Simulation summary

When the gas-phase dissociation GaMe2(NH3) → GaMe(NH3) + CH3 is calculated with B2GP-PLYP-D3(BJ)//ωB97X-D3(BJ) (remark: not checked against measurements), the bond dissociation energy at 0 K is 1.62 eV.

We ran ωB97M-V//ωB97X-D3(BJ) on the CoH + Cl channel of gas-phase CoHCl dissociation (remark: not checked against measurements) and found that its bond dissociation energy at 0 K is 3.93 eV.

When the reaction ReO(g) → Re(g) + O(g) is calculated with CCSD(T)//ωB97X-D3(BJ) (remark: not checked against measurements; some of this molecule's thresholds have a large triples correction; a ground state's spin is unsure; lacks the spin-orbit correction), the bond dissociation energy at 0 K is 4.88 eV.

When the gas-phase dissociation InH2(tBu) → InH2 + tBu is calculated with CCSD(T)//ωB97X-D3(BJ) (remark: not checked against measurements), the bond dissociation energy at 0 K is 2.30 eV.